Computed values

1. Ni-Cu-Sn compound Ni$_{3}$Cu$_{3}$Sn$_{2}$ (#38): GGA-PBE density of states within about 0.2 eV of the Fermi level 0.555 states/eV per atom
2. chromium iron boride CrFeB$_{8}$ (#10), uniaxially strained by +3% along [100], zero transverse strain: GGA-PBE density of states within about 0.2 eV of the Fermi level 0.226 states/eV per atom
3. titanium hafnium molybdenum carbide Ti$_{2}$HfMoC$_{4}$ (#10): GGA-PBE density of states within about 0.2 eV of the Fermi level 0.385 states/eV per atom
4. hafnium molybdenum nitride HfMoN$_{2}$ (#164): LDA (remark: doubtful) density of states within about 0.2 eV of the Fermi level 0.260 states/eV per atom
5. Re3Fe3Pd2 (Amm2): GGA-PBEsol density of states within about 0.2 eV of the Fermi level 0.848 states/eV per atom, spin polarisation near the Fermi level 28.64 %, largest spin moment on one atom 1.890 μB
6. CN$_{2}$NbTa$_{2}$ (#6): r²SCAN density of states within about 0.2 eV of the Fermi level 0.213 states/eV per atom
7. GdV2Ge2 (I4/mmm): GGA-PBE density of states within about 0.2 eV of the Fermi level 0.421 states/eV per atom, spin polarisation near the Fermi level 7.85 %, largest spin moment on one atom 6.826 μB
8. Sc-Zr-Ir compound ScZrIr$_{4}$ (#216): GGA-PBEsol density of states within about 0.2 eV of the Fermi level 0.683 states/eV per atom
9. Co-Ni-Cu compound Co$_{2}$NiCu (#44), +3.6% shear, axes [100] and [010]: GGA-PBEsol density of states within about 0.2 eV of the Fermi level 1.088 states/eV per atom, mean Fermi velocity 2.559 10⁵ m/s, spin polarisation near the Fermi level -71.17 %, largest spin moment on one atom 1.625 μB, energy relative to the unstrained cell 3.027 meV/atom, shear stress 2.528 GPa
10. Co-Au-Cu-Sn compound CoAuCu$_{2}$Sn$_{4}$ (#10), -3% (001) biaxial strain, out-of-plane dimension fixed: LDA density of states within about 0.2 eV of the Fermi level 0.463 states/eV per atom
11. CN$_{2}$Nb$_{3}$Ta$_{3}$ (#156), under biaxial strain of -1.5% in the (0001) plane: GGA-PBEsol density of states within about 0.2 eV of the Fermi level 0.388 states/eV per atom, energy relative to the unstrained cell 8.976 meV/atom, mean in-plane stress, positive in tension -7.052 GPa
12. C$_{6}$GeSi$_{3}$ (#8), under biaxial strain of +1.2% in the (010) plane: GGA-PBE density of states within about 0.2 eV of the Fermi level 0.167 states/eV per atom, energy relative to the unstrained cell 2.013 meV/atom, mean in-plane stress, positive in tension 4.267 GPa
13. NaLiMo2O4 (C2/m): LDA (remark: doubtful) density of states within about 0.2 eV of the Fermi level 0.113 states/eV per atom
14. YNi2Si2 (I4/mmm), +1% uniaxial strain along [001]: GGA-PBEsol density of states within about 0.2 eV of the Fermi level 0.642 states/eV per atom, energy relative to the unstrained cell 0.882 meV/atom, uniaxial stress, positive in tension 1.581 GPa
15. Ge$_{3}$Ni$_{2}$Pt$_{2}$Si (#6), under biaxial strain of +3% in the (010) plane: LDA density of states within about 0.2 eV of the Fermi level 0.334 states/eV per atom
16. tantalum titanium vanadium silicide TaTi$_{2}$VSi$_{4}$ (#25), pressure: 12 GPa: LDA density of states within about 0.2 eV of the Fermi level 0.569 states/eV per atom
17. ferrous sulfide, nanosheet: r²SCAN density of states within about 0.2 eV of the Fermi level 0.446 states/eV per atom
18. GePt$_{4}$V (#187), under biaxial strain of -2.4% in the (0001) plane: LDA density of states within about 0.2 eV of the Fermi level 1.042 states/eV per atom, spin polarisation near the Fermi level 29.25 %, largest spin moment on one atom 0.748 μB
19. TiSnS3Se, sheet, +1% biaxial strain in its plane: r2SCAN+rVV10 density of states within about 0.2 eV of the Fermi level 0.167 states/eV per atom
20. titanium monosilicide (#65), ε_[001] = -1%, uniaxial: GGA-PBE density of states within about 0.2 eV of the Fermi level 0.577 states/eV per atom, mean Fermi velocity 4.647 10⁵ m/s
21. CSiTaTi (#160): GGA-PBE density of states within about 0.2 eV of the Fermi level 0.588 states/eV per atom, mean Fermi velocity 4.360 10⁵ m/s
22. Zn2PCl (P-6m2): GGA-PBEsol density of states within about 0.2 eV of the Fermi level 0.147 states/eV per atom
23. AuAg2In2 (Aea2), at 4 GPa: r²SCAN (remark: doubtful) density of states within about 0.2 eV of the Fermi level 0.360 states/eV per atom
24. lanthanum gold antimonide LaAuSb$_{2}$ (#129): LDA density of states within about 0.2 eV of the Fermi level 0.290 states/eV per atom